Q: What does MACE-MPA-0 (machine-learned potential) give for In₃Al₂P₅ [R3m]?
A: The lowest optical phonon at the zone centre (negative if imaginary) is 44.16 cm⁻¹.